Mo₃VS₅Se₃ (Pm), neutral vanadium-on-selenium antisite defect (site 2 of 3), 24-atom cell, μi = μi(pure element) | r²SCAN+D3(BJ) (remark: doubtful) | formation energy 2.39 eV
Mg₂Ni₃B (R3̄m), neutral magnesium-on-nickel antisite defect (Mg_{Ni}), 24-atom cell, μi = μi(pure element) | DFT-LDA (remark: doubtful: it includes the strain energy of another functional's geometry) | formation energy 1.18 eV
Ta2W2S7Te (P1), neutral W vacancy (5-fold site), 24-atom cell, from the pure elements | DFT-LDA (remark: doubtful: it includes the strain energy of another functional's geometry) | formation energy 3.82 eV
La₃CoAl₃Sn₂ (P31m), neutral missing aluminum atom (v_{Al}), 27-atom cell, μi = μi(pure element) | DFT-LDA (remark: doubtful: it includes the strain energy of another functional's geometry) | formation energy 1.46 eV
Ru₆Al₅P (Immm), neutral aluminum-on-ruthenium antisite defect (Al_{Ru}) (next to 6 Al, 2 P and 6 Ru), 24-atom cell, μi = μi(pure element) | r2SCAN meta-GGA | formation energy -0.08 eV
NiIn₂GeO₆ (R3), neutral nickel-on-germanium antisite defect (Ni_{Ge}), 40-atom cell, μi = μi(pure element) | r2SCAN meta-GGA | formation energy 2.77 eV
GeSi₅ (R3), neutral missing germanium atom (v_{Ge}) (site 2 of 2), silicon-rich, 48 atoms/cell | GGA-PBEsol | formation energy 3.29 eV
Ga4Al2PAs5 (P1), neutral H interstitial, 24-atom cell, from the pure elements | r2SCAN meta-GGA | formation energy 1.89 eV